Simulation summary

* Li₃Te₂ (P3̄m1): HISS volume 23 A^3/atom
* SrCaO₄ (P2/c): BLYP+D3(BJ) volume 14 A^3/atom
* K6S2Se (I4/mmm): DFT (r2SCAN) volume 35 A^3/atom
* PtCoO₂ (R3̄m): vdW-DF-C09 volume 10 A^3/atom
* Zn₃SeTe₂ (Pmm2): DFT (r2SCAN) volume 27 A^3/atom
* Co₃In₂B₂ (Cmmm): PET-OMat-S (machine-learned potential) volume 12 A^3/atom
* KLiMgSe2 (I-4m2): DFT (PBEsol) volume 24 A^3/atom
* Pd₄PtAg₄ (I4/mmm), [001] axis strained uniaxially by +2%: EAM (force field) volume 16 A^3/atom
* In₂Ga₂Se₃Te (Cm): HSE06+D3(BJ) volume 27 A^3/atom
* AuGeAs₂ (C2/m), (100)-plane biaxial strain: +2%: MACE-MPA-0 (machine-learned potential) volume 22 A^3/atom
* CaLaAu₂ (Fm3̄m): DFT (r2SCAN) volume 25 A^3/atom
* Ca₃CoO₆ (C2/m): hybrid DFT (HSE06) volume 12 A^3/atom
* InGa₃P₃Sb (P3m1): r2SCAN+SOC volume 24 A^3/atom
* CsGeFBr₂ (P2₁/m): hybrid DFT (HSE06) volume 32 A^3/atom
* Ni₂AuGa (P4/mmm), (001)-plane biaxial strain: -2.4%: HSE12s volume 13 A^3/atom
* Ta₂Nb₄C₃ (P3̄m1): vdW-DF3-opt1 volume 14 A^3/atom